First-principles data

With transition-state theory on HSE06-D3(BJ)//r²SCAN+rVV10, we obtain for the reaction O-H* + HfI4 → O-HfI3* + HI at a full inhibitor layer of bis(dimethylamino)dimethylsilane (bound by SiMe2(NMe2)2 + H* → SiC4H12N* + C2H7N; 1.7 per nm²), less one molecule per cell, on amorphous HfO2 with 6.7 OH per nm² (1.19 nm² cell, gas at 10 Pa) (remark: not checked against measurements; from a constrained structure, not a true saddle; one patch of a glass that a learned potential made; other bonds change too; the top may be a constrained point on the way into the layer; with estimated vibrations) a log10 of the reverse rate constant in s⁻¹ (250 °C) of 2.3.